First-principles data

r2SCAN on HSE06 geometries gives Al on B's site next to C on B's site in h-BN (P63/mmc) (at the measured lattice, charge 0, spin 1/2, about C1 symmetry, nucleus: B with 3 N at 1.41 to 1.49 Å, 2.58 Å from the atom with the most spin) a nuclear quadrupole coupling constant of ¹¹B of 3.40 MHz and a net spin within the atom's Voronoi cell of 0.043 electrons.